Computed values

Calculations on Nb2TiMo (Fm-3m) with DFT (PBEsol) yield a bulk modulus of 185 GPa.
Calculations on trigonal KAg3Se2 (potassium silver selenide) (P-3m1, #164) with PET-MAD-S 1.6 (machine-learned potential) yield a bulk modulus of 16 GPa.
With SevenNet-l3i5 (machine-learned potential), we obtain for GaAlB2P4 (Amm2) a bulk modulus of 137 GPa.
Calculations on CuPtAl2 (Pmmm) with DFT (PBEsol) yield a bulk modulus of 159 GPa.
Calculations on PdAuPtSn2 (P3m1) with PET-OMat-S (machine-learned potential) yield a bulk modulus of 109 GPa.
With EAM (force field), we obtain for TaPt2Cu (I4/mmm) (remark: doubtful: it relaxed to a cell whose proportions differ from the given one's by over 8%) a bulk modulus of 211 GPa.
With DFT-LDA, we obtain for cubic MgZrRhCu intermetallic (F-43m, #216) a bulk modulus of 144 GPa.
Calculations on BaIr2Ru (R3m) with MACE-MPA-0 (machine-learned potential) yield a bulk modulus of 80 GPa.
With DFT (PBEsol), we obtain for tetragonal GaBN2 (P-4m2, #115) a bulk modulus of 265 GPa.
Calculations on monoclinic SnSi2 (tin silicide) (C2/m, #12) with PET-OMAD-S (machine-learned potential) yield a bulk modulus of 66 GPa.
Calculations on orthorhombic Cd2Zn2SeTe3 (Pmm2, #25) with DFT (PBEsol) yield a bulk modulus of 48 GPa.
Calculations on cubic Ca6SiGeO2 (Fm-3m, #225) with DFT (PBEsol) yield a bulk modulus of 64 GPa.